Computed values

orthorhombic Nb$_2$Ti$_6$Si$_7$Ge (No. 47), under 6 GPa by DFT-r2SCAN -> density of states within about 0.4 eV of the Fermi energy 0.531 states/eV per atom